| Formula | Space group | System | Functional | WF [eV] |
|---|---|---|---|---|
| (100)-oriented CePdAl3 surface | #107 | slab thickness = 4.3 Å | r2SCAN+D3(BJ) | 4.2 |